r2SCAN ΔSCF gives P on N's site in wurtzite AlN (P63mc) (charge +4, atom: Al with 4 N at 1.83 to 2.01 Å, 2 Al at 2.55 to 2.56 Å and 1 P at 2.57 Å, 2.6 Å from the defect) (remark: such values missed their lab check, which had only other elements; metastable, as the same atoms form a lower defect; an unsure alignment) a change in aluminum 2p binding energy from its perfect-crystal value of 2.12 eV and an initial-state contribution to the Al 2p core-level shift relative to the perfect crystal of 2.17 eV.
PBEsol ΔSCF on HSE06 geometries predicts that an Al atom (bonded to 1 H at 1.60 Å and 3 O at 1.72 to 1.80 Å; bonded to the added H; 4.3 Å into the amorphous Al2O3 from the interface at the Ga face (0001) of Al0.25Ga0.75N) at interstitial H (charge -1; 3.4 Å into the amorphous Al2O3 from the interface at the Ga face (0001) of Al0.25Ga0.75N) in a stack of Al2O3/Al0.25Ga0.75N(0001) (remark: atoms' shifts narrowly missed their lab check; one small model of the interface; the glass has partly ordered; the frozen core made Al's shifts 12% off in test molecules) has an Al 2p binding energy shift with respect to the same atom without the defect of -0.58 eV, an Al 2p ΔBE, initial-state part (with defect minus without, same atom) of -0.41 eV and a final-state term of ΔE_B(Al 2p) relative to the same atom in the defect-free model of -0.17 eV.
PBEsol ΔSCF on HSE06 geometries predicts that an Al atom (bonded to 4 O at 1.78 to 1.86 Å and 1 Cl at 2.49 Å; bonded to the added Cl; at the interface) at an O vacancy with added 2 Cl (charge +2; 1.2 Å into the amorphous InGaZnO4 from the interface) in a stack of non-crystalline Al2O3 layer over a non-crystalline InGaZnO4 underlayer (remark: atoms' shifts narrowly missed their lab check; one small model of the interface; includes a wider rearrangement of the stack; the frozen core made Al's shifts 12% off in test molecules) has an Al 2p binding energy shift with respect to the same atom without the defect of 1.24 eV, an Al 2p ΔBE, initial-state part (with defect minus without, same atom) of 1.26 eV and a final-state term of ΔE_B(Al 2p) relative to the same atom in the defect-free model of -0.02 eV.
PBEsol ΔSCF on r2SCAN geometries predicts that a pair made of a Cl-for-O substitution and an Al-for-Zr substitution in baddeleyite (ZrO2) (charge 0, on the O site with 3 Zr at 2.05 to 2.16 Å, atom: Al with 5 O at 1.81 to 2.03 Å and 1 Cl at 2.30 Å, part of the defect) (remark: such values missed their lab check, which had only other elements) has an Al 2p core-level binding energy shift relative to substitutional Al on the Zr site in charge state -1 of -0.04 eV.
PBEsol ΔSCF on HSE06 geometries gives an Al atom (bonded to 4 N at 1.89 to 1.92 Å; 5.6 Å from the defect's centre; 3.9 Å into the Al0.25Ga0.75N from the interface at the N face (000-1) of Al0.25Ga0.75N) at interstitial H (charge +1; 5.1 Å into the Al0.25Ga0.75N from the interface at the N face (000-1) of Al0.25Ga0.75N) in a stack of SiO2/Al0.25Ga0.75N stack with interfaces on the polar Al0.25Ga0.75N faces (remark: atoms' shifts narrowly missed their lab check; one small model of the interface; the frozen core made Al's shifts 12% off in test molecules; not converged with the cell's size) an Al 2p binding energy shift with respect to the same atom without the defect of 0.13 eV and an Al 2p ΔBE, initial-state part (with defect minus without, same atom) of 0.15 eV.
PBEsol ΔSCF on r2SCAN geometries predicts that an Al atom (bonded to 1 O at 1.92 Å, 1 C at 2.05 Å and 4 Ti at 2.76 to 3.00 Å; bonded to the added C; in the electrode's outer plane) at interstitial C (0.5 Å outside the electrode's outer plane) in a stack of Ti3AlC(001)/m-HfO2(001)/Ti3AlC(001) stack (remark: atoms' shifts narrowly missed their lab check; one small model of the interface; the stack's own moments are left out; the frozen core made Al's shifts 12% off in test molecules) has an Al 2p binding energy shift with respect to the same atom without the defect of 0.20 eV, an Al 2p ΔBE, initial-state part (with defect minus without, same atom) of 0.06 eV and a final-state term of ΔE_B(Al 2p) relative to the same atom in the defect-free model of 0.14 eV.
r2SCAN ΔSCF on HSE06 geometries predicts that an Al atom (bonded to 5 O at 1.75 to 2.01 Å; 3.0 Å from the defect's centre; 3.1 Å into the amorphous Al2O3 from the interface) at an O vacancy with added S (charge +6; 0.9 Å into the amorphous Al2O3 from the interface) in a stack of amorphous Al2O3 on amorphous InGaZn4O7 (remark: atoms' shifts narrowly missed their lab check; one small model of the interface; includes a wider rearrangement of the stack; an unsure alignment; atoms move off their sites; the passivant doesn't stay bonded at the defect; the frozen core made Al's shifts 12% off in test molecules) has an Al 2p chemical shift from the average binding energy in the bulk-like region of the amorphous Al2O3 in the absence of the defect of 1.61 eV.
PBEsol ΔSCF on HSE06 geometries gives an Al atom (bonded to 3 O at 1.74 to 1.89 Å and 1 Al at 2.67 Å; 1.4 Å from the defect's centre; at the interface) at an O vacancy (charge 0; 0.5 Å into the amorphous Al2O3 from the interface) in a stack of non-crystalline Al2O3 layer over a non-crystalline SiO2 underlayer (remark: atoms' shifts narrowly missed their lab check; one small model of the interface; the frozen core made Al's shifts 12% off in test molecules) an Al 2p binding energy shift with respect to the same atom without the defect of -0.47 eV, an Al 2p ΔBE, initial-state part (with defect minus without, same atom) of 0.04 eV and a final-state term of ΔE_B(Al 2p) relative to the same atom in the defect-free model of -0.51 eV.
r2SCAN ΔSCF on HSE06 geometries predicts that an Al atom (bonded to 6 O at 1.86 to 2.06 Å; bonded to the added O; 2.4 Å into the amorphous Al2O3 from the interface) at interstitial O (charge -2; 3.4 Å into the amorphous Al2O3 from the interface) in a stack of orthorhombic Hf0.5Zr0.5O2(100) film on an amorphous Al2O3 substrate (remark: atoms' shifts narrowly missed their lab check; one small model of the interface; the alloy is an ordered stand-in; includes a wider rearrangement of the stack; a lower structure may be missing; the frozen core made Al's shifts 12% off in test molecules) has an Al 2p binding energy shift with respect to the same atom without the defect of -0.73 eV.
HSE06 ΔSCF predicts that an Al atom (bonded to 4 O at 1.73 to 1.83 Å; 2.4 Å from the defect's centre; 0.8 Å into the amorphous Al2O3 from the interface) at an O vacancy with added H (charge +3; 1.2 Å into the amorphous In3GaZn2O8 from the interface) in a stack of amorphous Al2O3 on amorphous In3GaZn2O8 (remark: atoms' shifts narrowly missed their lab check; one small model of the interface; includes a wider rearrangement of the stack; atoms move off their sites; the passivant doesn't stay bonded at the defect; the frozen core made Al's shifts 12% off in test molecules) has an Al 2p chemical shift from the average binding energy in the bulk-like region of the amorphous Al2O3 in the absence of the defect of 1.80 eV.
PBEsol ΔSCF on r2SCAN geometries gives a vacancy of O next to a vacancy of O in rhombohedral LaAlO3 (R-3c) (charge +2, atom: Al with 5 O at 1.80 to 1.87 Å, 2.0 Å from the defect) (remark: such values missed their lab check, which had only other elements) a change in aluminum 2p binding energy from its perfect-crystal value of 0.10 eV.
r2SCAN ΔSCF gives Al on Si's site next to interstitial C in 4H-SiC (P63mc) (4H polytype, charge +3, on the Si site with 4 C at 1.88 to 1.89 Å, atom: Al with 5 C at 1.87 to 2.13 Å and 2 Si at 2.49 Å, part of the defect) (remark: such values missed their lab check, which had only other elements) an Al 2p core-level binding energy shift relative to substitutional Al on the Si site in charge state -1 of 2.88 eV, an Al 2p initial-state CLS vs. Al_Si (q = -1) of 2.91 eV and an Al 2p XPS shift due to final-state effects (referenced to aluminum substituting for silicon in the -1 charge state) of -0.03 eV.